Q: What does HSE give for Co2Cu3Ni3 in Pm?
A: The magnetic moment is 0.75 μB per atom.

Task: estimate the HSE result for Ti₃SnO (titanium tin oxide) in Pm3̄m, cubic.
Answer: magnetic moment 0.84 μB per atom